First-principles data

When HfZrIr$_2$Co$_2$In$_2$ (P-4m2) (-0.8% biaxial strain in the (001) plane) is calculated with v2-sregTM, the net spin moment is 0.25 μ_B/atom.
We ran rev-vdW-DF2 on CrMn$_2$I$_6$ (C2/m) (+0.5% biaxial strain in the (001) plane) and found that its atomic volume is 32.9 Å³ per atom.
When LuGaSn2 (P4/nmm) is calculated with DFT-HSE06, the computed band gap is 0.00 eV.
We ran PET-OMAD-S (machine-learned potential) on Cd$_2$Sn$_2$STe$_3$ (P4/mmm) and found that its bulk modulus B is 50 GPa.
We ran MS-B86bl on Ti$_4$CrMoNi$_2$ (P4/mmm) (remark: doubtful: the cells may be in different spin or electronic states, so their differences needn't come from the stated change) and found that its formation energy per atom is -0.22 eV/atom.
We ran MACE-MPA-0 (machine-learned potential) on CrRh (R-3m) (remark: not the ground state) and found that its bulk modulus B is 180 GPa.
When AuCuBr$_6$ (P3) is calculated with DFT-r2SCAN, the atomic volume is 27.0 Å³ per atom.
We ran DFT-PBEsol on Y$_5$Mo$_2$O$_{12}$ (C2/m) (+3% uniaxial strain along [100], other dimensions held) and found that its net spin moment is 0.05 μ_B/atom.